Computed values

DFT-PBE run on Cr1 Fe1 Nb1 (space group Cm, no. 8) finished: V/N = 13.5 Å³/atom
PBE+U run on Fe2SiO4 olivine finished: ΔH_f = -2.30 eV/atom; vs observed: formation enthalpy = -1479.4 kJ/mol (298.15 K)
DFT-PBE run on Al1 Lu1 O3 (space group R32, no. 155) finished: V/N = 11.1 Å³/atom
PBE+D3(BJ) run on S (space group P3_221, no. 154), P = 3 GPa finished: m_h* (harmonic average over directions) = 0.527 m₀
SevenNet-0 (machine-learned potential) run on Ag3 Ni3 Sn2 (space group P4mm, no. 99) finished: lowest zone-center optical phonon frequency (negative if imaginary) = 40.93 1/cm
PET-OMat-S (machine-learned potential) run on Al1 Pb2 (space group I4/mmm, no. 139) finished: C44 = 2.45 GPa, ν_H = 0.425
BLYP run on ScMoC2 (space group P63/mmc) finished: V/N = 11.6 Å³/atom
vdW-DF-cx run on dhcp Au, ε_[0001] = +1.5%, uniaxial finished: avg. Fermi velocity v_F = 13.04 10⁵ m/s, strain energy per atom = 0.736 meV/atom, tension-positive uniaxial stress = 1.361 GPa
DFT-r2SCAN run on zb-CrSb finished: net spin moment = 1.50 μ_B/atom
PBE0@PBE run on Mg2 S3 Te3 Zn4 (space group P3m1, no. 156) finished: calculated E_g = 2.23 eV
DFT (LDA) run on S1 Se3 V2 (space group P3m1, no. 156), +2% (0001) biaxial strain, out-of-plane dimension fixed finished: net spin moment = 0.21 μ_B/atom
MACE-MPA-0 (machine-learned potential) run on In1 Pb5 Y2 (space group I4/mmm, no. 139) finished: Hill-averaged shear modulus G_H = 14.54 GPa, Young's modulus E in the Hill approximation = 39.66 GPa, C11 = 76.20 GPa, C12 = 30.33 GPa, C13 = 41.29 GPa, C33 = 60.48 GPa